First-principles data

N at the O position paired with Al at the Zr position (N$_{\mathrm{O}}$–Al$_{\mathrm{Zr}}$) in monoclinic O$_{2}$Zr (charge -1, spin 1/2, on the O site with 3 Zr at a mean 2.09 Å, about C1 symmetry, nucleus: Zr with 6 O at 2.05 to 2.31 Å and 1 N at 2.22 Å, 2.22 Å from the atom with the most spin) was studied in DFT-HSE06 (remark: this charge is never the stable one; the isotropic part is numerically unsure by about 3 MHz; the isotropic part lacks core polarization), where its a$_{iso}$(⁹¹Zr) equals 14.0 MHz.